| crystal | space group | case | expt. | theory | remark | result |
|---|---|---|---|---|---|---|
| InSn₂Te₂Br | #11 | (201) slab | - | r2SCAN+rVV10 | - | surface formation energy 0.31 J m⁻² |
| CaLa₇Ta₇SeO₃₂ | #1 | - | - | r2SCANh | - | volume 13.3 Å3/atom |
| disodium telluride (Na₂Te) | #194 | - | Na2Te (cubic, Fm-3m): formation enthalpy -334.7 kJ/mol, or -1.156 eV/atom (298 K) | HSE06+D3 | - | enthalpy of formation -0.92 eV atom⁻¹ |
| MoGa₂ | #63 | - | - | r²SCAN | - | net spin moment 0.00 μB/atom |
| Pm2SiO4Se | Pbcm | - | - | r²SCAN | 4f moments left out | net spin moment 0.00 μB/atom |
| La2SiO4Te | Pbcm | - | - | HSE06 | - | theoretical Eg^dir 3.12 eV; theoretical band gap with SOC 3.04 eV |
| Tl2C2O4 | Pbam | - | - | HSE06 | - | theoretical Eg 3.40 eV |
| alpha-Mg2P2O7 | P21/c | (001) surface | - | r²SCAN | perhaps lowered by a distortion | surface formation energy 0.96 J m⁻² |